ZrTi2Fe3 (#123), (110) facet, 8.4 Å slab / DFT-r2SCAN (remark: doubtful) / density of states within about 0.2 eV of the Fermi energy 0.765 states/eV per atom / spin polarization near E_F -31.45 % / largest local spin magnetic moment μ_spin 2.489 μ_B
B-tantala (#15), Au_Ta defect, 1 out of 12 / rev-vdW-DF2 (remark: doubtful: it includes the strain energy of another functional's geometry) / ΔE_sub 12.21 eV
Sn5Ge3Si4 (#6), Bi_Sn defect (site 5 of 5), 1 out of 10 / DFT-r2SCAN / a 7.361 angstrom / unit cell dimension b 4.234 angstrom / unit-cell parameter c 10.33 angstrom / mean distance between the dopant and its 4 nearest neighbours 2.803 angstrom / relative change in volume per atom 1.313 %
Ba2AgZn3 (#69), Va_Ba⁰ defect (next to 2 Ag and 10 Zn), 24-atom cell, chemical potentials of the pure elements / PET-OMat-S (machine-learned potential) / defect formation energy 2.04 eV